Calculated properties

trigonal HfW₂Se₄Te₂ (space group P3m1, #156)
functional: hybrid DFT (HSE06)
electronic density of states near the Fermi level (within about 0.2 eV): 0.315 states/eV per atom

orthorhombic NbWC₂ (space group Pmm2, #25), uniaxially strained by +1% along [100]
functional: DFT (r2SCAN)
electronic density of states near the Fermi level (within about 0.4 eV): 0.500 states/eV per atom
strain energy: 2.468 meV/atom
uniaxial stress σ (positive in tension): 7.413 GPa

α-SnO, uniaxially strained by -1.2% along [110]
functional: r²SCAN+D3(BJ)
electronic density of states near the Fermi level (within about 0.2 eV): 0.033 states/eV per atom
strain energy: 1.535 meV/atom
uniaxial stress σ (positive in tension): -2.324 GPa

trigonal SnPt₃S₄Se₄ (space group P3m1, #156), P = 1 GPa
functional: HSE06+D3(BJ)
calculated band gap: 0.2 eV

MgZnLa2In2 (space group Cmcm)
functional: DFT-PBEsol
remark: doubtful: it relaxed to a cell whose proportions differ from the given one's by over 8%
atomic volume: 27 Å3/atom

monoclinic AgScS₂O₈ (space group C2/m, #12)
functional: hybrid DFT (HSE06)
calculated band gap: 5.2 eV

orthorhombic Zn₂Hg₂S₃Te (space group Pmmm, #47)
functional: SevenNet-l3i5 (machine-learned potential)
formation energy from the elements: -0.1 eV atom⁻¹

La5Ag4Al (space group P4/mmm)
functional: PET-OMAD-S (machine-learned potential)
atomic volume: 26 Å3/atom